Within r2SCAN+SOC, Sc6AlSn (space group P4/mmm) (+1.5% shear strain between [001] and [100]) is found to have a density of states within about 0.2 eV of the Fermi energy of 1.695 states/eV per atom, a strain energy Es of 0.797 meV atom⁻¹ and a shearing stress of 0.758 GPa.
Nb2Co7 (space group C2/m) (-0.8% biaxial strain in the (100) plane) was studied in r²SCAN, where its density of states within about 0.2 eV of the Fermi energy equals 1.178 states/eV per atom, its near-EF spin polarization equals -49.23 % and its largest local spin magnetic moment μ_spin equals 1.531 Bohr magnetons.
AuPd3 (space group Cmmm) (at 1.5 GPa) was studied in MS2, where its density of states within about 0.2 eV of the Fermi energy equals 1.434 states/eV per atom and its avg. Fermi velocity vF equals 2.796 10⁵ m/s.
Within r²SCAN, CrFeIr2 (space group Pmmm) (+2% biaxial strain in the (001) plane) is found to have a density of states within about 0.2 eV of the Fermi energy of 0.865 states/eV per atom, an avg. Fermi velocity vF of 3.596 10⁵ m/s, a near-EF spin polarization of 0.76 % and a largest local spin magnetic moment μ_spin of 3.299 Bohr magnetons.
Within HSE06, TmBi2O4Cl (space group P4/mmm) is found to have a density of states within about 0.2 eV of the Fermi energy of 0.376 states/eV per atom, a near-EF spin polarization of -100 % and a largest local spin magnetic moment μ_spin of 1.944 Bohr magnetons.
YPdAu4 (space group F-43m) was studied in rSCAN, where its density of states within about 0.2 eV of the Fermi energy equals 0.537 states/eV per atom.
Within LAK, WAu3 (space group Pmmn) (-0.75% uniaxial strain along [010]) is found to have a density of states within about 0.2 eV of the Fermi energy of 1.014 states/eV per atom.
Within LAK, Mg6Pd2AlGa (space group Pmm2) (+0.5% uniaxial strain along [010]) is found to have a density of states within about 0.2 eV of the Fermi energy of 0.333 states/eV per atom.
Within WC, NiAs-type platinum monobismuthide (space group P6_3/mmc) is found to have a density of states within about 0.2 eV of the Fermi energy of 0.482 states/eV per atom and an avg. Fermi velocity vF of 8.735 10⁵ m/s.
Within PBEsol, ζ-Ti4N3 is found to have a density of states within about 0.2 eV of the Fermi energy of 0.579 states/eV per atom.
Within WC, W2S3 (space group P2_1/m) is found to have a density of states within about 0.2 eV of the Fermi energy of 0.365 states/eV per atom.
Ba3Ag3AuIn2 (space group Cm) (+0.5% biaxial strain in the (100) plane) was studied in PBEsol, where its density of states within about 0.2 eV of the Fermi energy equals 0.663 states/eV per atom, its strain energy Es equals 0.244 meV atom⁻¹ and its average in-plane normal stress (+ tensile, − compressive) equals 0.333 GPa.
BaAu2P2 (space group I4/mmm) (on the lattice of BaCu2P2) was studied in SOGGA, where its density of states within about 0.2 eV of the Fermi energy equals 0.409 states/eV per atom.
Hf2CAs (space group P6_3/mmc) (+1% biaxial strain in the (0001) plane) was studied in HSE06, where its density of states within about 0.2 eV of the Fermi energy equals 0.358 states/eV per atom, its strain energy Es equals 3.081 meV atom⁻¹ and its average in-plane normal stress (+ tensile, − compressive) equals 2.904 GPa.
Within optB86b-vdW, Co4Ga3Al (space group R-3m) is found to have a density of states within about 0.2 eV of the Fermi energy of 0.651 states/eV per atom.
CuMo8 (space group I4/mmm) (+1.5% uniaxial strain along [110], other dimensions held) was studied in PBEsol, where its density of states within about 0.2 eV of the Fermi energy equals 0.791 states/eV per atom, its strain energy Es equals 3.712 meV atom⁻¹ and its uniaxial stress (tension positive) equals 5.224 GPa.